Y6Au4AlGa [Fmmm] was studied in r2SCAN+D3(BJ)-ATM, where its density of states within about 0.4 eV of the Fermi level equals 0.523 states/eV per atom. Within vdW-DF-cx, monoclinic Mo$_{4}$Rh$_{8}$Co$_{3}$Ni [No. 8] is found to have a density of states within about 0.4 eV of the Fermi level of 0.899 states/eV per atom, a spin polarisation near the Fermi level of -2.78 % and a largest spin moment on one atom of 0.711 μB. monoclinic ordered Ba$_{0.5}$Sr$_{0.5}$Ga [No. 10] (P-1 order with 56% unlike pairs) was studied in r²SCAN (remark: doubtful: the cells may differ in a second way, such as a distortion that only some of them made, so their differences needn't come from the stated change), where its density of states within about 0.4 eV of the Fermi level equals 0.636 states/eV per atom and its energy relative to the Cmcm order equals -1.221 meV/atom. monoclinic FeCoPd$_{4}$Ni$_{10}$ [No. 12] (+0.5% uniaxial strain along [010]) was studied in BEEF-vdW, where its density of states within about 0.4 eV of the Fermi level equals 1.226 states/eV per atom, its spin polarisation near the Fermi level equals -57.79 % and its largest spin moment on one atom equals 2.749 μB. orthorhombic ordered ZrFe$_{4}$Si$_{0.5}$Ge$_{1.5}$ [No. 38] (spins alternating (100) planes) was studied in r²SCAN, where its density of states within about 0.4 eV of the Fermi level equals 0.728 states/eV per atom, its largest spin moment on one atom equals 2.447 μB and its energy relative to the ferromagnetic start equals 98.65 meV per Fe atom. Cu4In3Sn3Sb2 [R3m] (on the lattice of Au4In3Sn3Sb2) was studied in HSE03, where its density of states within about 0.4 eV of the Fermi level equals 0.413 states/eV per atom. Within AM05, tetragonal ordered BaMg$_{2}$Zn$_{0.5}$Cd$_{0.5}$Ni [No. 99] (on the lattice of Ba2Mg4Au2ZnCd) (remark: doubtful) is found to have a density of states within about 0.4 eV of the Fermi level of 0.706 states/eV per atom. Within BEEF-vdW, rhombohedral Ba$_{4}$Pd$_{4}$Li$_{3}$CdZn$_{4}$ [No. 160] is found to have a density of states within about 0.4 eV of the Fermi level of 0.560 states/eV per atom. Within HSE, hexagonal NbCo$_{2}$ [No. 194] (-1.5% uniaxial strain along [0001]) is found to have a density of states within about 0.4 eV of the Fermi level of 0.459 states/eV per atom, a spin polarisation near the Fermi level of 5.39 % and a largest spin moment on one atom of 2.194 μB. orthorhombic Mg$_{4}$NiRhPd$_{2}$Sb$_{4}$ [No. 23] (on the lattice of Mg4NiRhCo2Sb4) was studied in HSE, where its density of states within about 0.4 eV of the Fermi level equals 0.357 states/eV per atom. Within PBEsol+SOC, tetragonal Pu$_{3}$Cd [No. 99] is found to have a density of states within about 0.4 eV of the Fermi level of 2.501 states/eV per atom, a largest spin moment on one atom of 3.695 μB and a largest orbital moment on one atom, in size of 1.485 μB. Within PBEsol+D3(BJ)-ATM, tetragonal PuGa [No. 139] (remark: doubtful: it relaxed to a cell whose proportions differ from the given one's by over 8%) is found to have a density of states within about 0.4 eV of the Fermi level of 1.859 states/eV per atom, a spin polarisation near the Fermi level of 59.79 % and a largest spin moment on one atom of 4.630 μB. triclinic Ti$_{4}$NbW$_{3}$Cu$_{4}$ [No. 2] was studied in GGA-PBEsol, where its density of states within about 0.4 eV of the Fermi level equals 0.665 states/eV per atom, its highest zone-centre vibration of the computed cell equals 289.5 cm⁻¹ and its energy relative to the I4mm order equals 1.195 meV/atom. Within MS-PBEl, C14 Laves phase TaCo$_{2}$ (+3.6% biaxial strain in the (10-10) plane, other dimensions held) is found to have a density of states within about 0.4 eV of the Fermi level of 1.399 states/eV per atom. Within r²SCAN, rhombohedral Sb$_{4}$MnSe$_{8}$ [No. 166] (+1.6% biaxial strain in the (0001) plane) is found to have a density of states within about 0.4 eV of the Fermi level of 0.410 states/eV per atom, a spin polarisation near the Fermi level of 11.36 %, a largest spin moment on one atom of 4.265 μB, an energy relative to the unstrained cell of 3.407 meV/atom and a mean in-plane stress, positive in tension of 1.323 GPa. Within PBEsol+SOC, Fe10Ga5Si [Immm] is found to have a density of states within about 0.4 eV of the Fermi level of 0.964 states/eV per atom, a largest spin moment on one atom of 2.485 μB and a largest orbital moment on one atom, in size of 0.064 μB.